{"formula": "rutile TiO2", "sg": "P42/mnm", "case": "vanadium (V, which isn't a vacancy) on Ti's site, charge -1, spin 1, about D2h symmetry, nucleus: Ti with 6 O at 1.92 to 2.02 Å, 3.54 Å from the atom with the most spin, mean of 4 alike", "xc": "r2SCAN on HSE06 geometries", "remark": "hardly checked against measurements for such a metal; in a test radical the isotropic part was over 25% off the all-electron value", "⁴⁷Ti isotropic hyperfine coupling constant [MHz]": -0.93, "⁴⁷Ti anisotropic hyperfine coupling b (A∥ = a + 2b) [MHz]": -0.24}
{"formula": "β-Ga₂O₃", "sg": "C2/m, No. 12", "case": "Ga-site Ti complexed with Ga-site Zn, charge +1, spin 1/2, on the Ga site with 4 O at a mean 1.84 Å and the Ga site with 6 O at a mean 2.00 Å, about C1 symmetry, nucleus: Ti with 6 O at 1.81 to 2.14 Å, part of the defect, 4.65 Å from the atom with the most spin", "xc": "PBEsol on HSE06 geometries", "remark": "transition-metal guests' couplings missed their lab check", "⁴⁷Ti isotropic hyperfine coupling constant [MHz]": 0.03, "⁴⁷Ti anisotropic hyperfine coupling b (A∥ = a + 2b) [MHz]": -0.05}